Computed values

crystal  symmetry  method  result
rhombohedral RbTlO2  R-3m, No. 166  r²SCAN  density 7.93 g/cm³; energy above competing phases -64 meV/atom; cohesive energy 3.23 eV/atom
rhombohedral LaRh2Al  R-3m, No. 166  r²SCAN  energy of formation -0.9 eV per atom